First-principles data

Q: What does the Bethe-Salpeter equation for an X-ray absorption spectrum (on r2SCAN's bands) give for hexagonal antiperovskite Ba3SbN?
A: The Bethe–Salpeter N 1s photoabsorption cross section at the lowest-energy peak is 2.07 Mb.

Q: What does r2SCAN give for PtZnGe in #62?
A: The E_form is -0.30 eV per atom.

Task: estimate the strained cells' stresses (r2SCAN+rVV10) result for Mg2HgTe3 in Imm2 (temperature: 600, bands: hse06, carriers: holes, doping: 19).
Answer: longitudinal elastic modulus (AMSET input) 57 GPa

Q: What does r2SCAN+U give for CrSnSbO6 in P42nm?
A: The mean atomic volume is 11.2 Å³ per atom.

Task: estimate the HSE06+D3 result for YBi3Te6 in #160.
Answer: mean atomic volume 32.4 Å³ per atom

Task: estimate the HSE06 result for NdMoO4Br in #2 (remark: 4f moments left out).
Answer: net magnetic moment μ 0.00 μB per atom

Task: estimate the r2SCAN result for ScPdSi in #62.
Answer: rigidity modulus 52 GPa and modulus of elasticity 137 GPa

Q: What does r2SCAN give for Ti3TlN in #221?
A: The mean atomic volume is 14.9 Å³ per atom.

Q: What does Boltzmann equation in r2SCAN+rVV10 give for LiInTeS in I212121?
A: The relative coherence contribution to the lattice thermal conductivity at 300 K (BTE, r2SCAN) is 1.45 %, the κ_L anisotropy (max/min) at 300 K from the r²SCAN phonon BTE is 1.27, the lattice thermal conductivity along the least conductive direction at 300 K (BTE, r2SCAN) is 4.08 W/mK, the mean relative phonon linewidth at 300 K (BTE, r2SCAN) is 1.45 % and the average lattice thermal conductivity at 300 K from the Boltzmann transport equation with r2SCAN is 4.57 W/mK.

Task: estimate the r2SCAN result for a (1 -1 2)-oriented surface of La4Bi2O9 in #1.
Answer: surface formation energy 0.55 J/m²

Task: estimate the phonons at Γ and the response to a field (r2SCAN) result for Be2PbGeAs4 in #82.
Answer: static dielectric constant used in AMSET 16.6 and effective polar optical phonon energy ħω_po 22 meV

Q: What does HSE06+D3 give for Ge3As2O9 in #176?
A: The mean atomic volume is 14.6 Å³ per atom.

Q: What does phonons alone in r2SCAN, at 300 K give for B13C2 in #166?
A: The r2SCAN electron mean free path at 300 K is 4.4 nm.

Q: What does r2SCAN+U+rVV10, without spin-orbit coupling, at 300 K give for dipotassium hexafluorotitanate in #164?
A: The electron DOS mass is 24.23 m₀ and the hole density-of-states effective mass is 25.20 m₀.

Task: estimate the r2SCAN+rVV10, with independent particles result for Y4Bi3Te in I4/mmm.
Answer: film k at 193 nm 2.26 and n (film, λ = 193 nm) 1.65

Q: What does DD-r2SCANH with spin-orbit coupling give for Na3AlAs2 in #72?
A: The computed energy gap is 2.24 eV.